Simulation summary

We ran RPBE ΔSCF on r²SCAN+rVV10 geometries on a C atom (in C3H7ClSi; bonded to 2 H and 2 C) of reacted Si(nPr)Cl3 (split into C3H7ClSi (on O and Ru) and 2 × Cl (on Ru)) on Ru(0001), with a quarter layer of O in hcp hollows (2×2) (coverage 0.99 per nm²) (remark: not checked against measurements; other products may be lower) and found that its core-level C 1s binding-energy shift (relative to C bonded to 2 H and 2 C in gaseous Si(nPr)Cl3, after adding the adsorbate-free surface's work function) is -1.48 eV. We ran r2SCAN on an O atom (bonded to 2 In and 2 Zn; 3.38 Å from the defect) at an O vacancy (charge 0; the missing O was bonded to 2 In and 1 Zn; nearest metals In at 1.8 Å, Zn at 2.1 Å, In at 2.5 Å, Ga at 3.1 Å and Ga at 3.6 Å) in low-density non-crystalline InGaZnO4 (mass density 5.24 g/cm³) (remark: not checked against measurements; a learned potential made the glass; with the core hole its sign may differ) and found that its initial-state O 1s binding-energy shift (relative to its element's mean in the defect-free film) is 0.42 eV and its initial-state O 1s binding-energy shift (relative to the same atom without the defect) is 0.14 eV. When a surface Mo atom (bonded to 10 Mo, and to O and C of the adsorbate; 0.1 Å above the adsorbate-free surface's top heavy atom) beside the adsorbed product of the step OMe* → O* + CH3* (earlier: OMe is adsorbed alone) on bare Mo(110) (coverage 0.89 per nm²) is calculated with r²SCAN+rVV10 (remark: the product may have lower forms), the shortest bond length Mo-Mo is 2.64 Å, the longest bond length Mo-Mo is 3.16 Å, the bond length Mo-O (to the adsorbate) is 2.08 Å and the bond length Mo-C (to the adsorbate) is 2.30 Å. We ran r²SCAN ΔSCF on r²SCAN+rVV10 geometries on an O atom (bonded to 2 Si of the surface) of reacted N2O (split into N2 (with no bond to the surface) and O (on Si)) on clean (100) surface of silicon with p(2×2) ordering of buckled dimers (coverage 0.85 per nm²) (remark: not checked against measurements; other products may be lower) and found that its core-level O 1s binding-energy shift (relative to O bonded to N in gaseous N2O) is -5.56 eV, its initial-state part of the O 1s shift (relative to O bonded to N in gaseous N2O) is -1.86 eV and its final-state (screening) part of the O 1s shift (relative to O bonded to N in gaseous N2O) is -3.70 eV. We ran HSE06-D3(BJ)//r²SCAN+rVV10 with a ωB97M-V cluster correction on the etch step (*Si)Ge(OH)3 + H2O(g) → *SiH + Ge(OH)4(g) (H2O breaking the last Ge-Si back bond; once the site has reacted with 2 H2O) on H-terminated Si0.5Ge0.5(100)-(2×1) with one H per dimer atom (at the Ge that starts bonded to O at 1.78, O at 1.79, O at 1.80 and Si at 2.39 Å, whose 2.39 Å bond breaks, 1.22 nm² cell) (remark: r2SCAN+rVV10 missed its lab check on barriers; a higher saddle may lie on the way; one random arrangement of the alloy; the saddle covers only part of the step) and found that its activation barrier (from the adsorbed state) is 1.99 eV and its transition-state energy (relative to the separated reactants) is 1.56 eV. When an O atom (bonded to 3 In and 1 Ga; 3.25 Å from the defect) at interstitial H (charge -1; as a hydroxyl; nearest metals Ga at 2.4 Å, Ga at 2.5 Å, In at 2.6 Å, Zn at 3.0 Å and In at 3.1 Å) in amorphous indium gallium zinc oxide with an atomic ratio of In:Ga:Zn = 5:1:3 is calculated with HSE06 on r²SCAN geometries (remark: such values missed their lab check; a learned potential made the glass; it may ionize in a larger cell; metals trap two of the electrons, and in HSE06 such forms are almost never as stable as charge +1; includes a lasting rearrangement of the glass), the quadrupole coupling C_Q of ¹⁷O is 2.67 MHz. We ran optB88-vdW on rev-vdW-DF2 geometries on an ordered monolayer of the carboxylic acid C12H24O2 (R-COOH → RCOO* + H*, R = undecyl, H* on a surface anion) on clean (101) facet of anatase-phase TiO2 (3.45 molecules per nm², 2 per cell) (remark: this kind of calculation missed its lab check; such changes were mostly too negative) and found that its change in work function on coating (the step in the vacuum level, with no band bending) is -1.05 eV. We ran HSE06 on r²SCAN geometries on an O atom (bonded to 4 Zn at 1.92 to 1.97 Å) in amorphous Ga-Zn-O with Ga:Zn = 1:5 (defect-free, quenched sample 2) (remark: such values missed their lab check; a learned potential made the glass; the sign means little, as η is near 1) and found that its quadrupole coupling C_Q of ¹⁷O is 1.60 MHz.